| Formula | Symmetry | System | Functional | Remark | Result |
|---|---|---|---|---|---|
| ordered Ta₀.₅Nb₀.₅C | #187 | on the lattice of TaNbN2 | PBE | doubtful | density of states N(E) averaged over approximately E_F ± 0.2 eV 0.243 states/eV per atom |
| NbP | P63/mmc | - | r²SCAN | - | density of states N(E) averaged over approximately E_F ± 0.2 eV 0.485 states/eV per atom; average Fermi velocity 4.528 10⁵ m/s |
| CrW3C2N2 | Fmm2 | +2.4% biaxial strain in the (001) plane, other dimensions held | PBEsol | - | density of states N(E) averaged over approximately E_F ± 0.2 eV 0.413 states/eV per atom; average of the two in-plane principal stresses (tension taken as positive) 21.94 GPa |
| TiNaNBr | #160 | - | PBEsol | doubtful | density of states N(E) averaged over approximately E_F ± 0.2 eV 0.364 states/eV per atom; spin polarization P close to the Fermi level 36.14 % |
| Al₂CoMo | #123 | - | r²SCAN | - | density of states N(E) averaged over approximately E_F ± 0.2 eV 0.556 states/eV per atom; average Fermi velocity 4.299 10⁵ m/s |
| Ga₂MnS₄ | - | free-standing 2D crystal, +1.5% biaxial strain in its plane | PBE | - | density of states N(E) averaged over approximately E_F ± 0.2 eV 0.275 states/eV per atom; spin polarization P close to the Fermi level 17.97 %; max. atomic spin moment m_s 3.911 μ_B; strain-induced change in total energy 2.577 meV/atom; avg. in-plane σ_2D (tension > 0) 1.890 N/m |
| AlInCuCo | #99 | - | r²SCAN | - | density of states N(E) averaged over approximately E_F ± 0.2 eV 0.277 states/eV per atom; average Fermi velocity 7.167 10⁵ m/s; spin polarization P close to the Fermi level -13.55 %; max. atomic spin moment m_s 0.869 μ_B |
| NiCoFe₂ | #166 | - | PW91 | - | density of states N(E) averaged over approximately E_F ± 0.2 eV 1.264 states/eV per atom; average Fermi velocity 2.426 10⁵ m/s; spin polarization P close to the Fermi level -41.13 %; max. atomic spin moment m_s 2.381 μ_B |
| Ru₂Ti₄CN | #164 | - | PBEsol | - | density of states N(E) averaged over approximately E_F ± 0.2 eV 0.525 states/eV per atom |
| ordered Sn₀.₃₇₅Ge₀.₃₇₅Si₀.₂₅ | #156 | - | LDA | - | density of states N(E) averaged over approximately E_F ± 0.2 eV 0.082 states/eV per atom |
| Cu₂GePAs | #99 | - | PBE | doubtful | density of states N(E) averaged over approximately E_F ± 0.2 eV 0.364 states/eV per atom |
| cubic CoZrF6 | Fm-3m | - | r²SCAN | not the ground state | density of states N(E) averaged over approximately E_F ± 0.2 eV 0.911 states/eV per atom; spin polarization P close to the Fermi level -100 %; max. atomic spin moment m_s 2.778 μ_B |
| Sn₂AuPd | #164 | +0.75% uniaxial strain along [0001] | rSCAN | - | density of states N(E) averaged over approximately E_F ± 0.2 eV 0.346 states/eV per atom; average Fermi velocity 9.706 10⁵ m/s |
| V₂C | #164 | - | PBEsol | - | density of states N(E) averaged over approximately E_F ± 0.2 eV 0.525 states/eV per atom; average Fermi velocity 1.978 10⁵ m/s |
| PtCo₂Fe | #25 | - | AM05 | - | density of states N(E) averaged over approximately E_F ± 0.2 eV 0.914 states/eV per atom; spin polarization P close to the Fermi level -55.00 %; max. atomic spin moment m_s 2.729 μ_B |
| AlNi₃ | #59 | - | LDA | - | density of states N(E) averaged over approximately E_F ± 0.2 eV 1.193 states/eV per atom |